Calculated properties

We ran vdW-DF2 on stannite-type silver zinc tin sulfide (at 1.5 GPa) and found that its computed electronic band gap is 0.00 eV.
We ran HSE06+D3 on C5H10N2Te2 [C2/c, no. 15] and found that its computed electronic band gap is 2.33 eV.
When TlK2PO4 [Imm2, no. 44] (-0.75% biaxial strain in the (001) plane) is calculated with DD-RSH-CAM, the computed electronic band gap is 6.68 eV.
We ran HSE06 on LiNCO [R3m, no. 160] and found that its computed electronic band gap is 6.34 eV.
We ran HSE06+D3(BJ) on SeO [Ama2] and found that its computed electronic band gap is 1.17 eV.
When Ga7InTe3Se5 [P3m1, no. 156] (+3% biaxial strain in the (0001) plane) is calculated with HSE06+D3, the computed electronic band gap is 0.64 eV.
We ran r²SCAN0 on ScGe2SbTe5 [P3m1, no. 156] (at 1 GPa) (remark: doubtful) and found that its computed electronic band gap is 1.13 eV.
We ran HSE06 on BiNiPbF [P4/nmm, no. 129] (+1.5% uniaxial strain along [001], other dimensions held) and found that its computed electronic band gap is 0.00 eV.